PBEsol gives Mg10GdY [C2/m] an average distance from Y to its 12 nearest neighbors of 3.270 angstrom and an average distance from Gd to its 12 nearest neighbors of 3.274 angstrom.